Calculated properties

When the (10-11) face of 3R-calcium disilicide (R-3m) (19.4 Å thin film) is calculated with revPBE, the density of states within about 0.2 eV of the Fermi energy is 0.355 states/eV per atom.

We ran DFT-LDA on a sheet of PbGeBr2I2 (P2/m) (3 layers) and found that its ionization energy is 6.41 eV.

When the (1 1 0) face of chalcopyrite CGSe (10.1 Å thin film) is calculated with rSCAN, the electron affinity (EA) is 4.26 eV. Experiment gives CuGaSe2 (I-42d) an electron affinity of 4 eV.

When Sn-site P (next to 1 Ge and 3 Sn) in SnGe$_3$ (P3m1) (P doping level: 16.7%) is calculated with DFT-LDA, the density of states within about 0.4 eV of the Fermi energy is 0.172 states/eV per atom.